F-terminated m-HfO2(-111) (18.3 F nm⁻²), surface Hf atom (bonded to 4 F and 4 O, and to N of the adsorbate; 2.5 Å below the adsorbate-free surface's top heavy atom) beside intact adsorbed benzotriazole, coverage 0.76 per nm² by PBEsol ΔSCF on r2SCAN+rVV10 geometries (remark: its lab check passed, but had no case like this; the surface is metastable, as it has a lower form; its calibration, in a metal, may not carry over; a bond of the surface opens; less sure for a transition metal in a compound) → Hf 4f7/2 BE (vs. E_vac of the adsorbate-free surface, one-point calibration to experiment) 24.30 eV